MoN₂H₂ (R3m) | the RPA on parting layers (on PBEsol's orbitals, with r²SCAN+rVV10's spacing and relaxation) | RPA exfoliation energy: 27.5 meV Å⁻²
NaLiS (Pnma) | r²SCAN | enthalpy of formation: -1.40 eV/atom
Sr2LaAlO5 (Ima2) | r²SCAN+U ΔSCF, scaled to measurement | estimated energy of the first Ce³⁺ 4f–5d absorption band: 2.83 eV
YAg4SnSb2Te8 (C2/m), (001) surface, slab: large | the study of adsorption in BEEF-vdW (on RPBE's structures) | BEEF-vdW ensemble uncertainty in the H adsorption energy: 0.16 eV | σ(E_ads) of CO from the BEEF-vdW ensemble: 0.15 eV | standard deviation of E_ads(H) − E_ads(CO) over the BEEF-vdW ensemble: 0.16 eV
GaAlSe3 (P31c), (10-12) surface | r²SCAN+rVV10 (remark: perhaps lowered by a distortion) | specific surface energy: 0.59 J m-2
AgZnInTe₃ (Cm) | r²SCAN+rVV10 | rigidity modulus: 16 GPa | modulus of elasticity in tension: 44 GPa
(31̄2̄1) Lu₃As₅O₁₂ surface (R3) | r²SCAN | specific surface energy: 0.77 J m-2
(010) Y₁₂Co₅Al surface (Immm) | r²SCAN (remark: on (010), C next to Y, H to Co and Y) | E_ads(dissociated CH₄, adjacent fragments, r2SCAN): -1.23 eV
GaBF4 (P213) | r²SCAN | average volume per atom: 14.6 Å³/atom
Zn₂Ga₂S₅ (C2) | r²SCAN | bulk modulus B_0: 50 GPa
Mn₅O₈ (C2/m) | r²SCAN | rigidity modulus: 59 GPa | modulus of elasticity in tension: 158 GPa
Ho2Pt (Pnma), (001) surface | PBEsol | specific surface energy: 1.12 J m-2
LaBiMg17O20 (P21/m) | r²SCAN+U | net magnetic moment μ: 0.00 μ_B/atom
CdMo4S8 (P63/mmc) | r²SCAN | bulk modulus B_0: 25 GPa
Cs₂MoTeF₁₂ (P1) | r²SCAN+rVV10 | average volume per atom: 17.5 Å³/atom
LiSrAs (P6₃/mmc) | r²SCAN+rVV10 | m_h* along the heaviest direction: 0.59 m_0 | vertical energy spacing from the valence band edge to the next band below: 0.01 eV | smallest energy separation to the next band among states near the valence band maximum: 0.00 eV | energy separation between the VBM and the opposite-spin valence band edge: 0.00 eV